Formula	System	Method	Remark	Result
Si dangling bond with one back bond each to Ge, O and Si near the SiO2/Si0.5Ge0.5(001) interface (Si0.5Ge0.5 strained to Si)	0.7 Å into the Si0.5Ge0.5 from interface 2, total charge 0, reaction: Si-H → bare Si + H in a nearby bond	DFT-r2SCAN	one path at one site in one model; the same calculation in HSE06 missed its lab check	forward reaction barrier 2.87 eV; reverse activation energy 0.76 eV; ΔE = E_final − E_initial 2.11 eV
carbon adatom layer on the aluminum-terminated Al3Ta(110) surface	1.4 nm² cell	rev-vdW-DF2	not checked against measurements; the surface itself rearranges	mean formation energy per adsorbate at 9.3 per nm², against CH4(g) and H2(g) 2.03 eV; mean formation energy per adsorbate at 10.0 per nm², against CH4(g) and H2(g) 2.02 eV
gaseous PCl	name: phosphorus monochloride	PBE0-D3(BJ)//ωB97X-D3(BJ)	not checked against measurements	vertical ionization energy 9.41 eV; AIE 9.27 eV; vertical electron affinity 0.95 eV; adiabatic electron affinity (EA_a) 1.08 eV; vertical detachment energy of the anion 1.22 eV
bare W(110) surface	Mo(CO)6 adsorbed on a full inhibitor layer of trimethoxy(propyl)silane (bound by Si(nPr)(OMe)3 → SiC5H13O2* + CH2O* + ½ H2; 2.0 per nm²), less one molecule per cell,, 1.48 nm² cell	rev-vdW-DF2//r2SCAN+rVV10	not checked against measurements; the reference layer relaxed to a lower form	adsorption energy for molecular (undissociated) adsorption, negative if favourable -0.62 eV